{"formula": "cubic AlAu₂Zr", "sg": "Fm-3m", "xc": "hybrid DFT (HSE06)", "mean magnitude of the group velocity on the Fermi surface [10⁵ m/s]": 8.887}
{"formula": "tetragonal MgTiZr₂", "sg": "P4/mmm", "xc": "DFT (r2SCAN)", "remark": "doubtful", "mean magnitude of the group velocity on the Fermi surface [10⁵ m/s]": 2.645}
{"formula": "tetragonal RhTa", "sg": "P4/nmm", "xc": "DFT (PBEsol)", "remark": "doubtful", "mean magnitude of the group velocity on the Fermi surface [10⁵ m/s]": 3.917}
{"formula": "tetragonal CuInSn₂", "sg": "P4/mmm", "xc": "HSEsol", "remark": "doubtful", "mean magnitude of the group velocity on the Fermi surface [10⁵ m/s]": 10.72}
{"formula": "tetragonal Pt₃Ru", "sg": "P4/mmm", "xc": "DFT (r2SCAN)", "mean magnitude of the group velocity on the Fermi surface [10⁵ m/s]": 4.155}
{"formula": "tetragonal Fe₂ScV", "sg": "P4/mmm", "xc": "DFT (r2SCAN)", "remark": "doubtful", "mean magnitude of the group velocity on the Fermi surface [10⁵ m/s]": 1.922}
{"formula": "cubic NbRuTaW", "sg": "F-43m", "xc": "DFT (PBEsol)", "mean magnitude of the group velocity on the Fermi surface [10⁵ m/s]": 3.610, "arithmetic mean of the Voigt and Reuss shear moduli [GPa]": 120.1, "VRH Young's modulus [GPa]": 312.7, "elastic stiffness constant C11 [GPa]": 468.3, "elastic stiffness constant C12 [GPa]": 160.9, "elastic stiffness constant C44 [GPa]": 101.7}
{"formula": "tetragonal InRuSc₂", "sg": "P4/mmm", "xc": "AM05", "remark": "doubtful", "mean magnitude of the group velocity on the Fermi surface [10⁵ m/s]": 5.533}
{"formula": "tetragonal NiPtTiZn", "sg": "I-4m2", "xc": "DFT (r2SCAN)", "mean magnitude of the group velocity on the Fermi surface [10⁵ m/s]": 1.907}
{"formula": "tetragonal Np", "sg": "P4/nmm", "xc": "LDA+SOC", "remark": "doubtful", "mean magnitude of the group velocity on the Fermi surface [10⁵ m/s]": 1.655}
{"formula": "rhombohedral InMg₂N", "sg": "R-3m", "xc": "hybrid DFT (HSE06)", "remark": "doubtful", "mean magnitude of the group velocity on the Fermi surface [10⁵ m/s]": 8.042}
{"formula": "ZrAu2Ga", "sg": "Fm-3m", "xc": "hybrid DFT (HSE06)", "mean magnitude of the group velocity on the Fermi surface [10⁵ m/s]": 9.041}